First-principles data

When AlFeHfIr [F-43m, no. 216] is calculated with r2SCAN meta-GGA, the static k value is 41.3. We ran r2SCAN and r2SCAN+rVV10 on BiGaS3 [Ama2] and found that its static k value is 15.7. We ran r2SCAN meta-GGA on LiYF4 [I41/a] and found that its static k value is 7.7. We ran r2SCAN meta-GGA on Au5F21Y2 [P2/c, no. 13] (remark: has imaginary modes) and found that its static k value is 5.7. When F2OTe [P21, no. 4] is calculated with r2SCAN meta-GGA, the static k value is 10.5. When CdPSb [C2, no. 5] is calculated with r2SCAN and r2SCAN+rVV10, the static k value is 21.4. We ran r2SCAN meta-GGA on GeN4SiZn2 [P21, no. 4] and found that its static k value is 9.7. When C16H14FeN6S4 [P-1, no. 2] is calculated with r2SCAN+rVV10 and HSE06, the static k value is 4.5. When Ba3CaS6Sr2 [C2/m, no. 12] is calculated with r2SCAN and r2SCAN+rVV10, the static k value is 11.8. We ran r2SCAN+U and HSE06 on KMn(CO3)F [P-6c2] and found that its static k value is 6.5. When SrAg2NiF6 [P21/c] is calculated with r2SCAN+U and HSE06, the static k value is 8.5. We ran r2SCAN and r2SCAN+rVV10 on Ag3NbS4 [P-43m, no. 215] and found that its static k value is 5.2. When B2O6Sr3 [Pnnm, no. 58] is calculated with r2SCAN meta-GGA, the static k value is 8.3. We ran PBEsol+U on AlCe3CoS7 [P63, no. 173] and found that its static k value is 17.9. When CaMnO12P3Ti [Cc, no. 9] is calculated with r2SCAN+U and HSE06, the static k value is 10.9. We ran r2SCAN meta-GGA on MoO7SeZn2 [P21, no. 4] and found that its static k value is 8.7. We ran r2SCAN+U and HSE06 on Al3CrO8Zn2 [R-3m, no. 166] and found that its static k value is 8.8. Experimentally, O5V2 (Pmmn) has a static permittivity of 13.8. We ran r2SCAN and r2SCAN+rVV10 on O5V2 [P21/c, no. 14] and found that its static k value is 17.3. We ran r2SCAN meta-GGA on O7SrV2Zn [P21/c, no. 14] and found that its static k value is 10.1. When BaMoO6Se [P21/c, no. 14] is calculated with r2SCAN meta-GGA, the static k value is 12.8. We ran r2SCAN meta-GGA on B12ClCs3H12 [R-3m, no. 166] and found that its static k value is 5.5. We ran r2SCAN meta-GGA on BaCuLaS3 [Pnma, no. 62] and found that its static k value is 16.1. When CuF6Ge [P-1, no. 2] is calculated with r2SCAN and HSE06, the static k value is 5.4. When Ca2O8Sn3 [C2/m, no. 12] is calculated with r2SCAN meta-GGA, the static k value is 9.0. When KBrF4 [I4/mcm] is calculated with r2SCAN meta-GGA, the static k value is 5.5. When NaAgF4 [I4/mcm] is calculated with r2SCAN meta-GGA, the static k value is 5.2. We ran r2SCAN and r2SCAN+rVV10 on C10H12Nd2O14 [P-1] and found that its static k value is 5.1. When rhombohedral DyFO is calculated with r2SCAN meta-GGA, the static k value is 12.3. We ran r2SCAN+U and HSE06 on HfMnO6Sr2 [C2/m, no. 12] and found that its static k value is 25.5. When Gd7LuO12 [I212121] is calculated with r2SCAN and HSE06, the static k value is 14.2. When Ag3Mg2SbO6 [P3112] is calculated with r2SCAN meta-GGA, the static k value is 8.4. We ran r2SCAN meta-GGA on Bi3O16V4Y [C222, no. 21] and found that its static k value is 33.6.